We ran r2SCAN+rVV10 on Ag2ZnSnTe3S (space group Cm) and found that its density is 5.82 g cm⁻³, its energy relative to competing phases is 100 meV/atom and its E_coh is 3.02 eV/atom. We ran the study of adsorption in HSE06 (starting from r2SCAN+rVV10's structures) on the (100) GeTe2 surface (space group I-42d, No. 122) and found that its HSE06 adsorption energy of CO is -0.04 eV.